non-crystalline InGaZnO₄, O atom (bonded to 1 Ga and 2 Zn; 3.41 Å from the defect) at interstitial H (charge +1; as a hydroxyl; nearest metals Zn at 2.3 Å, Ga at 2.5 Å, Zn at 2.6 Å, Ga at 2.7 Å and Zn at 3.4 Å) by r²SCAN (remark: such values missed their lab check; a learned potential made the glass) → oxygen-17 quadrupolar coupling C_Q 5.14 MHz, quadrupolar asymmetry 0.47